Formula & Space group & Case & Theory & Remark & Result \\
\hline
rutile TiO$_{2}$ & P4$_{2}$/mnm & palladium on the titanium site, charge -2, spin 1, approx. D2h & PBEsol on HSE06 geometries & - & total spin population on the O atoms 0.56 electrons; total spin population on the Pd atoms 1.07 electrons; total spin population on the Ti atoms 0.38 electrons \\
baddeleyite (ZrO$_{2}$) & - & silicon on the zirconium site paired with yttrium on the zirconium site, q = 0, S = 1/2, approximately C1 symmetry & r²SCAN on HSE06 geometries & a lower, rearranged state exists & total spin population on the O atoms 1.03 electrons; total spin population on the Si atoms 0.00 electrons; total spin population on the Y atoms 0.00 electrons; total spin population on the Zr atoms -0.03 electrons \\